First-principles data

According to r2SCAN+rVV10, Rb2Y2USe6 (space group C2/m) has an other spins edge below the valence band top of 0.99 eV and an other spins edge above the conduction band bottom of 0.86 eV.

According to r2SCAN+rVV10, CeNa2PuSe4 (space group P2/m) has an other spins edge below the valence band top of 1.64 eV and an other spins edge above the conduction band bottom of 0.91 eV.

At the DFT-r2SCAN level, Li3NaS6U2 (space group C2/m) shows an other spins edge below the valence band top of 1.38 eV and an other spins edge above the conduction band bottom of 0.96 eV.

At the DFT-r2SCAN level, BaO8RuV2 (space group C2/m) shows an other spins edge below the valence band top of 0.59 eV and an other spins edge above the conduction band bottom of 1.33 eV.

According to DFT-r2SCAN, F6RhSr (space group P-1) has an other spins edge below the valence band top of 0.28 eV and an other spins edge above the conduction band bottom of 2.16 eV.

At the DFT-r2SCAN level, C6Cs2LiMnN6 (space group C2/m) shows an other spins edge below the valence band top of 1.13 eV and an other spins edge above the conduction band bottom of 2.63 eV.

According to r2SCAN+U, MnO4Sb (space group I41md) has an other spins edge below the valence band top of 1.13 eV and an other spins edge above the conduction band bottom of 0.91 eV.

According to DFT-r2SCAN, KO2 (space group Immm) has an other spins edge below the valence band top of 0.63 eV and an other spins edge above the conduction band bottom of 4.41 eV.

According to DFT-r2SCAN, Na4Pu3S8U (space group R-3m) has an other spins edge below the valence band top of 2.40 eV and an other spins edge above the conduction band bottom of 0.95 eV.

According to r2SCAN+rVV10, Cs2MnPu2Se6 (space group C2/m) has an other spins edge below the valence band top of 0.79 eV and an other spins edge above the conduction band bottom of 1.53 eV.

At the DFT-r2SCAN level, AcO6RhSb (space group P-31c) shows an other spins edge below the valence band top of 0.23 eV and an other spins edge above the conduction band bottom of 2.18 eV.

According to DFT-r2SCAN, NaCu2(SeO4)2(OH)2 (space group C2/m) has an other spins edge below the valence band top of 0.19 eV and an other spins edge above the conduction band bottom of 0.10 eV.

At the r2SCAN+U level, Mn2Ni3O24P6V (space group P1) shows an other spins edge below the valence band top of 0.17 eV and an other spins edge above the conduction band bottom of 1.17 eV.